DFT results

* iron zirconium iodide FeZrI$_6$ (No. 162): HSE magnitude of the largest Fe magnetic moment within atomic spheres 3.65 Bohr magnetons
* Ba2Pb2Cu2TaO8Cl (P4/mmm): r²SCAN m$_e$* (∥ ab) 0.70 m₀
* Ca4AgAuN (Cmcm): r²SCAN ΔE$_f$ -0.7 eV atom⁻¹
* Sc-Rh-Pt-Cu compound ScRhPtCu (No. 47): r²SCAN R at λ = 450 nm 58 %, R at λ = 550 nm 57 %, R at λ = 633 nm 57 %, R at λ = 650 nm 58 %
* cobalt scandium oxide Co$_2$Sc$_2$O$_7$ (No. 88): r2SCAN+U mean net atomic charge of Co from Bader analysis 1.72 e, mean net atomic charge of Sc from Bader analysis 2.14 e, mean net atomic charge of O from Bader analysis -1.10 e
* InMnBr$_2$Cl (No. 11): r2SCAN+U+rVV10 m$_h$* (DOS) 6.5 m₀, effective density of states for holes at room temperature 4.2e+20 per cm³, valence-band separation E$_{v1}$ − E$_{v2}$ within the VBM spin channel 0.00 eV
* barium strontium zirconium oxide BaSrZr$_2$O$_6$ (No. 123): r²SCAN electron effective mass 0.56 m₀
* K6U2Mo4O21 (P-1): r²SCAN mean net atomic charge of K from Bader analysis 0.89 e, mean net atomic charge of U from Bader analysis 3.07 e, mean net atomic charge of Mo from Bader analysis 2.70 e, mean net atomic charge of O from Bader analysis -1.06 e